Crystal	Symmetry	Case	Method	Result
HfV3P2	I4mm	+1.5% biaxial strain in the (110) plane	r²SCAN+SOC	density of states within about 0.2 eV of the Fermi energy 0.742 states/eV per atom; E_strained − E_unstrained 8.843 meV per atom; mean in-plane stress (negative in compression) 6.491 GPa
CuTaO3	R-3c	-	GGA-PBEsol	frequency of the lowest Γ-point optical mode (negative values denote imaginary frequencies) -37.65 cm^-1